crystal; space group; functional; theoretical E_gap [eV]
Ge3 N4 O2 Si1; P1, No. 1; HSE06@PBE; 4.56